Q: What does PET-OMat-S (machine-learned potential) give for Ba2AgIn4Al3 [P-4m2] (remark: without LO-TO splitting)?
A: The highest zone-center phonon frequency is 252 cm-1.